alpha-quartz SiO2, Fe substituting for Si (Fe(Si)), charge 0, spin 2, about C2 symmetry, nucleus: Fe with 4 O at 1.74 to 1.76 Å, part of the defect and with the most spin / PBEsol on HSE06 geometries / spin-up minus spin-down electron count in the atom's Voronoi cell 3.115 electrons
4H-SiC, C vacancy adjacent to the Si vacancy (V(C)–V(Si)), 4H polytype, charge -1, spin 1/2, on the quasi-cubic site of C and the quasi-cubic site of Si, about Cs symmetry, nucleus: Si with 4 C at 1.82 to 1.90 Å, 1.82 Å from the atom with the most spin, mean of 2 alike / DD-PBE0 on HSE06 geometries / spin-up minus spin-down electron count in the atom's Voronoi cell 0.008 electrons
c-In2O3, Cr substituting for In (Cr(In)), charge +1, spin 1, on the In site with 6 O at a mean 2.19 Å, about C2 symmetry, nucleus: Cr with 6 O at 1.90 to 2.12 Å, part of the defect and with the most spin / r²SCAN on HSE06 geometries / spin-up minus spin-down electron count in the atom's Voronoi cell 2.029 electrons
zinc-blende SiGe, Ge vacancy adjacent to the Si vacancy (V(Ge)–V(Si)), an ordered alloy, charge -2, spin 1, about Cs symmetry, nucleus: Ge with 4 Si at 2.40 to 2.43 Å, 4.06 Å from the atom with the most spin, mean of 2 alike / DD-PBE0 on HSE06 geometries / spin-up minus spin-down electron count in the atom's Voronoi cell 0.031 electrons
diamond cubic Si (space group Fd-3m), vacancy of Si next to interstitial F, charge 0, spin 1/2, about Cs symmetry, nucleus: Si with 4 Si at 2.35 to 2.36 Å, 3.72 Å from the atom with the most spin / r²SCAN on HSE06 geometries / spin-up minus spin-down electron count in the atom's Voronoi cell 0.039 electrons
β-Si3N4, B substituting for Si adjacent to C substituting for N (B(Si)–C(N)), charge +1, spin 1/2, on the N site with 3 Si at a mean 1.73 Å, about C1 symmetry, nucleus: Si with 4 N at 1.70 to 1.90 Å, 2.71 Å from the atom with the most spin / PBEsol on HSE06 geometries / spin-up minus spin-down electron count in the atom's Voronoi cell 0.007 electrons
ferroelectric orthorhombic HfO2, C substituting for O (C(O)), charge +3, spin 1/2, on the O site with 4 Hf at a mean 2.18 Å, about C1 symmetry, nucleus: Hf with 7 O at 2.02 to 2.28 Å, 3.21 Å from the atom with the most spin / r²SCAN on HSE06 geometries (remark: the electron may be partly the host's own) / spin-up minus spin-down electron count in the atom's Voronoi cell 0.012 electrons
hafnon (HfSiO4), Hf vacancy adjacent to an interstitial H atom (V(Hf)–H(i)), charge 0, spin 1/2, about C1 symmetry, nucleus: Hf with 8 O at 2.11 to 2.26 Å, 4.59 Å from the atom with the most spin / DFT-HSE06 (remark: this charge is never the stable one) / spin-up minus spin-down electron count in the atom's Voronoi cell -0.001 electrons / d contribution to the site's PAW-sphere spin magnetisation -0.001 electrons
cubic Y2O3, O self-interstitial (O(i)), charge -1, spin 1/2, about C1 symmetry, nucleus: Y with 7 O at 2.26 to 2.38 Å, 2.26 Å from the atom with the most spin, mean of 2 alike / PBEsol on HSE06 geometries (remark: this charge is never the stable one) / spin-up minus spin-down electron count in the atom's Voronoi cell -0.005 electrons
GaN, Ga vacancy adjacent to the N vacancy (V(Ga)–V(N)), charge +2, spin 1, about Cs symmetry, nucleus: Ga with 4 N at 1.93 to 1.94 Å, 1.93 Å from the atom with the most spin, mean of 2 alike / DFT-HSE06 / spin-up minus spin-down electron count in the atom's Voronoi cell 0.000 electrons / site-projected net spin of s character (PAW sphere) -0.005 electrons / Np↑ − Np↓ in the atom's PAW sphere -0.008 electrons / d contribution to the site's PAW-sphere spin magnetisation 0.010 electrons
monoclinic ZrO2 (space group P21/c), C on O's site next to a vacancy of O, charge -1, spin 1/2, on the O site with 4 Zr at a mean 2.21 Å and the O site with 3 Zr at a mean 2.09 Å, about C1 symmetry, nucleus: Zr with 6 O at 2.10 to 2.30 Å and 1 C at 2.19 Å, 6.19 Å from the atom with the most spin / PBEsol on HSE06 geometries / spin-up minus spin-down electron count in the atom's Voronoi cell 0.015 electrons
sinoite (Si2N2O), N vacancy (V(N)), charge +2, spin 1/2, about C1 symmetry, nucleus: Si with 1 O at 1.67 Å and 3 N at 1.71 to 1.72 Å, 5.17 Å from the atom with the most spin / r²SCAN on HSE06 geometries (remark: this charge is never the stable one) / spin-up minus spin-down electron count in the atom's Voronoi cell 0.004 electrons